r2SCAN+rVV10 predicts that the (331) facet of Fe7Ge [Fm-3m, No. 225] has a surface formation energy of 2.5 J/m^2.